Calculated properties

We ran DFT-PBEsol on Pt2PdSn in P4/mmm and found that its DOS near EF (about ±0.4 eV) is 0.333 states/eV per atom, its G_VRH is 74.67 GPa, its modulus of elasticity (Hill average) is 200.7 GPa, its frequency of the highest optical mode at Γ in the computed cell is 198.7 1/cm, its Poisson's ratio νH in the Hill approximation is 0.344 and its isotropic aggregate VP is 4.421 km s⁻¹.